{"formula": "the reaction MoH2Cp2* → MoHCp2* + H* on Mo(110) precovered with 11.4 NH per nm²", "case": "1.75 nm² cell", "xc": "harmonic transition-state theory on rev-vdW-DF2", "remark": "this method missed its lab check on clean surfaces' barriers; it may split as it lands; may be too fast, as any rise to the separated fragments isn't counted", "lg(k_fwd/s⁻¹) at 200 °C": -5.3, "lg(k_fwd/s⁻¹) at 300 °C": -2.1, "lg(k_fwd/s⁻¹) at 400 °C": 0.1}
{"formula": "reaction Al(N(CH3)2)2(CH3)* → Al(N(CH3)2)(CH3)* + N(CH3)2* on Al-terminated Al3Ti(110)", "xc": "harmonic transition-state theory on RPBE//rev-vdW-DF2", "lg(k_fwd/s⁻¹) at 200 °C": 4.9, "lg(k_fwd/s⁻¹) at 300 °C": 6.4, "lg(k_fwd/s⁻¹) at 400 °C": 7.4, "base-10 logarithm of the per-site reverse rate constant in s⁻¹ at 300 °C and unit coverages": 3.4, "common logarithm of the reaction probability per molecule striking the surface from the gas at 300 °C": -5.2}